First-principles data

Li2SiO3 (Cmc21), -2.4% biaxial strain in the (001) plane by DFT (LDA) -> average electron effective mass 0.57 m0
laurite (RuS2), at 3 GPa by DFT-r2SCAN -> average electron effective mass 0.36 m0
ordered Mg0.25Cd0.125Zn0.625O (No. 8) by DFT-PBEsol -> average electron effective mass 0.18 m0
ordered ZnS0.2Te0.8 (No. 160), +1.2% biaxial strain in the (0001) plane by DFT-PBEsol -> average electron effective mass 0.11 m0
hexagonal Li3Sb by GLLB-SC -> average electron effective mass 0.31 m0
Ba3AlAs3 (barium aluminum arsenide) (No. 64), +4.5% biaxial strain in the (001) plane, other dimensions held by DFT-PBEsol -> average electron effective mass 0.68 m0
ordered Ge0.5Si2.5N4 (No. 82), +4.5% biaxial strain in the (100) plane, other dimensions held by optB88-vdW -> average electron effective mass 0.58 m0
ordered WS0.5Se1.5 (No. 156) by PBE+D3(BJ) -> average electron effective mass 0.47 m0
ordered Ge0.2Si0.8C (No. 160) by DFT (LDA) -> average electron effective mass 0.32 m0
AlCd2InO5 (aluminum cadmium indium oxide) (No. 194) by DFT-r2SCAN -> average electron effective mass 0.18 m0
wurtzite CdSe (P63mc) by DFT (LDA) -> average electron effective mass 0.04 m0 [measured: electron mass 0.13 m_e (at Γ)]
CdMnSe2 (cadmium manganese selenide) (No. 8), +1.6% biaxial strain in the (010) plane by DFT-PBEsol -> average electron effective mass 0.16 m0